Compound & Symmetry & Case & Method & Remark & Result \\
\hline
β-silicon nitride & P63/m, no. 176 & Sn_Si, total spin moment of 1 μB in the -1 charge state and 0 μB in the -2 charge state & HISS + one-dimensional multiphonon theory with HSE06 coupling & one charge is never the lowest (negative U); it has rearranged away from the named sites; one vibration describes it poorly; depends on where the coupling is taken; such values missed their lab check badly, and real capture can be far faster & electron capture cross-section σn at 300 K via direct multiphonon emission, defect charge q = -1 before capture 1.3e-17 cm² \\
4H-silicon carbide & P63mc, no. 186 & Ir_Si, hexagonal Si site, spin moment 0 μB in charge state +1 and 1 μB in charge state 0 & r2SCAN + one-dimensional multiphonon theory with HSE06 coupling & other routes probably dominate; such values missed their lab check badly, and real capture can be far faster & σp (direct multiphonon, 300 K, q = 0) 1e-22 cm² \\
β-gallium(III) oxide & - & As_O, 4-coordinate O site, mean O–Ga bond length 2.01 Å, spin-only moments 1 μB (charge +4) and 0 μB (charge +3) & DD-r2SCAN + one-dimensional multiphonon theory with HSE06 coupling & it has rearranged away from the named sites; one charge is never the lowest (negative U); an unsure charge correction; one vibration describes it poorly; other routes probably dominate; such values missed their lab check badly, and real capture can be far faster & electron capture cross-section σn at 300 K via direct multiphonon emission, defect charge q = +4 before capture 1.2e-21 cm² \\
gallium(III) nitride (GaN) & - & V_N-Li_Ga pair, overall spin moment 1 μB when the defect charge is 0, 0 μB when it is -1, metastable arrangement when it is -1 & HSE06 + one-dimensional multiphonon theory & one charge is never the lowest (negative U); from an extrapolated curve; near or past the s-wave limit, so it only shows fast capture; such values missed their lab check badly, and real capture can be far faster & σp (direct multiphonon, 300 K, q = -1) 2.5e-14 cm²; σp (direct multiphonon, 150 K, q = -1) 3.5e-14 cm²; σp (direct multiphonon, 450 K, q = -1) 2.1e-14 cm²; direct multiphonon rate coefficient for hole capture at T = 300 K into the defect with initial charge q = -1 2.5e-07 cm³/s; local Arrhenius activation energy of the cross-section for capturing a hole at charge -1, near 300 K -0.01 eV \\
baddeleyite-type hafnia & - & Na_Hf, total spin moment of 2 μB in the +1 charge state and 1 μB in the 0 charge state & r2SCAN + one-dimensional multiphonon theory with HSE06 coupling & the same atoms are lower as another defect; one charge would lose its carrier to a band; the host also self-traps holes; from an extrapolated curve; near or past the s-wave limit, so it only shows fast capture; such values missed their lab check badly, and real capture can be far faster & σp (direct multiphonon, 300 K, q = 0) 3.4e-18 cm² \\
silicon (Si) & - & V_Si-In_Si pair, total spin moment of 2 μB in the -1 charge state and 1 μB in the -2 charge state & r2SCAN + one-dimensional multiphonon theory with HSE06 coupling & it has rearranged away from the named sites; the spin is unsure; one charge would lose its carrier to a band; such values missed their lab check badly, and real capture can be far faster & electron capture cross-section σn at 300 K via direct multiphonon emission, defect charge q = -1 before capture 4.8e-20 cm² \\
α-quartz SiO2 & P3221 & interstitial N, net spin 1 μB at charge 0 and 0 μB at charge -1 & HISS + one-dimensional multiphonon theory with HSE06 coupling & depends on where the coupling is taken; such values missed their lab check badly, and real capture can be far faster & electron capture cross-section σn at 300 K via direct multiphonon emission, defect charge q = 0 before capture 3.7e-18 cm² \\
monoclinic IGZO (InGaZnO4) & P2/m, no. 10 & N_O, ordered cations, at the O site with nearest neighbours 2 Ga + 2 Zn (d_avg = 2.03 Å), spin moment 1 μB in the 0 charge state and 0 μB in the -1 charge state & HISS + one-dimensional multiphonon theory with HSE06 coupling & such values missed their lab check badly, and real capture can be far faster & electron capture cross-section σn at 300 K via direct multiphonon emission, defect charge q = 0 before capture 2.3e-15 cm² \\